## alpha-Al2O3 (space group R-3c), interstitial Ta, charge -1, spin 1, about C1 symmetry, nucleus: O with 4 Al at 1.83 to 1.98 Å, 3.28 Å from the atom with the most spin
hybrid DFT (HSE06) results
remark: this charge is never the stable one; the ground state is unsure
a_iso(¹⁷O): -9.68 MHz
electron–nuclear dipolar coupling constant T for ¹⁷O (A∥ = A_iso + 2T): -1.50 MHz
¹⁷O NQCC: 2.16 MHz
EFG asymmetry parameter η: 0.29
N↑ − N↓ in the atom's Voronoi cell: 0.025 electrons
spin-up minus spin-down s occupation in the atom's PAW sphere: 0.002 electrons

## ferroelectric orthorhombic HfO₂, defect pair of a La substitutional on Hf and a missing O atom, charge 0, spin 1/2, on the O site with 3 Hf at a mean 2.10 Å, about C1 symmetry, nucleus: O with 3 Hf at 2.03 to 2.24 Å, 4.01 Å from the atom with the most spin
hybrid DFT (HSE06) results
remark: the electron may be partly the host's own
a_iso(¹⁷O): -7.50 MHz
electron–nuclear dipolar coupling constant T for ¹⁷O (A∥ = A_iso + 2T): -1.96 MHz
¹⁷O NQCC: 1.81 MHz
EFG asymmetry parameter η: 0.47
N↑ − N↓ in the atom's Voronoi cell: 0.035 electrons
spin-up minus spin-down s occupation in the atom's PAW sphere: 0.001 electrons

## monoclinic ZrO₂ (space group P2₁/c), defect pair of a Nb substitutional on Zr and an Y substitutional on Zr, charge +1, spin 1/2, about C1 symmetry, nucleus: O with 3 Zr at 2.03 to 2.17 Å, 2.77 Å from the atom with the most spin
hybrid DFT (HSE06) results
a_iso(¹⁷O): -9.58 MHz
electron–nuclear dipolar coupling constant T for ¹⁷O (A∥ = A_iso + 2T): -9.53 MHz
¹⁷O NQCC: -1.31 MHz
EFG asymmetry parameter η: 0.76
N↑ − N↓ in the atom's Voronoi cell: 0.055 electrons
spin-up minus spin-down s occupation in the atom's PAW sphere: 0.002 electrons

## rock-salt MgO, defect pair of a Li substitutional on Mg and a N substitutional on O, charge -1, spin 1/2, about C4v symmetry, nucleus: O with 5 Mg at 2.04 to 2.08 Å and 1 Li at 2.17 Å, 3.03 Å from the atom with the most spin, mean of 4 alike
hybrid DFT (HSE06) results
a_iso(¹⁷O): -4.50 MHz
electron–nuclear dipolar coupling constant T for ¹⁷O (A∥ = A_iso + 2T): -2.73 MHz
¹⁷O NQCC: 0.48 MHz
EFG asymmetry parameter η: 0.08
N↑ − N↓ in the atom's Voronoi cell: 0.014 electrons
spin-up minus spin-down s occupation in the atom's PAW sphere: 0.001 electrons

## HfZrO4 (space group Pc), F on O's site next to W on Hf's site, polar orthorhombic phase, Hf and Zr in alternate (001) planes, charge 0, spin 3/2, on the O site with 2 Hf and 1 Zr at a mean 2.11 Å, about C1 symmetry, nucleus: O with 1 Hf at 2.04 Å and 2 Zr at 2.04 to 2.15 Å, 2.8 Å from the atom with the most spin
r2SCAN on HSE06 geometries results
remark: in a test radical the isotropic part was over 25% off the all-electron value
a_iso(¹⁷O): -10.8 MHz
electron–nuclear dipolar coupling constant T for ¹⁷O (A∥ = A_iso + 2T): -1.11 MHz

## α-quartz SiO₂, defect pair of a Hf substitutional on Si and a Li interstitial, charge 0, spin 1/2, about C2 symmetry, nucleus: O with 2 Si at 1.61 Å, 3.43 Å from the atom with the most spin, mean of 2 alike
r2SCAN on HSE06 geometries results
remark: this charge is never the stable one; in a test radical the isotropic part was over 25% off the all-electron value
a_iso(¹⁷O): -26.6 MHz
electron–nuclear dipolar coupling constant T for ¹⁷O (A∥ = A_iso + 2T): -1.29 MHz